Computed values

- orthorhombic Ba2Pd3 (Immm): BEEF-vdW density of states N(E) averaged over approximately EF ± 0.2 eV 0.319 states/eV per atom